Calculated properties

Compound, System, Functional, Remark, "E(+1/-1) − E_V, with E_V of amorphous Y2O3 [eV]", "E_c − E(+1/-1), amorphous Y2O3 [eV]", "E(+1/-1) − E_V, with E_V of amorphous SiO2 [eV]", "E_c − E(+1/-1), amorphous SiO2 [eV]"
interstitial H near the a-Y2O3/a-SiO2 interface, "interface 2, 5.6 Å into a-Y2O3, charge +1: bonded to 1 O + 1 Y, charge -2: bonded to 4 Y", DFT-HSE06, one site in one model; its depth differs with its charge; this method missed its lab check, 2.83, 2.33, 4.49, 2.98